First-principles data

product complex of the gas-phase ligand exchange SiH(N(CH3)2)3 + AlH3 → SiH2(N(CH3)2)2 + AlH2(N(CH3)2), spin-zero state by r2SCAN-D4//ωB97X-D3(BJ) (remark: not checked against measurements) → H(298 K) − ΣH(free reactants, 298 K) -127.3 kJ mol⁻¹
intermediate in the gas-phase ligand-exchange reaction Al(CH3)2Cl + BH3 → AlH(CH3)2 + BH2Cl, singlet state, after bond formation but before bond cleavage by PBE0-D3(BJ)//ωB97X-D3(BJ) (remark: not checked against measurements) → H(298 K) − ΣH(free reactants, 298 K) -96.3 kJ mol⁻¹
the product complex of the gas-phase ligand exchange InCl3 + AlI3 → InCl2I + AlClI2, singlet by r2SCAN-D4//ωB97X-D3(BJ) (remark: not checked against measurements) → H(298 K) − ΣH(free reactants, 298 K) -170.0 kJ mol⁻¹
entrance-channel complex of the gas-phase WF5 + H → WF4 + HF abstraction, spin-zero state by r2SCAN-D4//ωB97X-D3(BJ) (remark: not checked against measurements; strong spin-orbit coupling is left out) → H(298 K) − ΣH(free reactants, 298 K) -225.5 kJ mol⁻¹
WCl4···SiCl4 product complex formed by gas-phase abstraction from WCl5 by SiCl3, triplet state by PBE0-D3(BJ)//ωB97X-D3(BJ) (remark: not checked against measurements; strong spin-orbit coupling is left out) → H(298 K) − ΣH(free reactants, 298 K) -200.7 kJ mol⁻¹
entrance-channel complex of the gas-phase ZrF4 + Zn(C2H5)2 → Zr(C2H5)F3 + Zn(C2H5)F exchange reaction, spin-zero state by PBE0-D3(BJ)//ωB97X-D3(BJ) (remark: not checked against measurements) → H(298 K) − ΣH(free reactants, 298 K) -14.6 kJ mol⁻¹
product complex for the gas-phase protonolysis reaction ZrF4 + HCl → ZrClF3 + HF, spin-zero state by PW6B95-D3(BJ)//ωB97X-D3(BJ) (remark: not checked against measurements) → H(298 K) − ΣH(free reactants, 298 K) -10.6 kJ mol⁻¹
MoF4···SiH3F product complex formed by gas-phase abstraction from MoF5 by SiH3, triplet state by PW6B95-D3(BJ)//ωB97X-D3(BJ) (remark: not checked against measurements) → H(298 K) − ΣH(free reactants, 298 K) -284.7 kJ mol⁻¹